Simulation summary

When hexagonal TiTaAl (space group P6_3/mmc) is calculated with PET-OMat-S (machine-learned potential), the compression modulus is 140 GPa.
When trigonal Zr12O3N (space group P312) is calculated with MACE-MPA-0 (machine-learned potential), the compression modulus is 134 GPa.
We ran HSE06 on Ba2Cu2S3O (space group Fmmm) and found that its compression modulus is 60 GPa.
We ran PBEsol on Ti2GeN (space group P63/mmc) and found that its compression modulus is 181 GPa.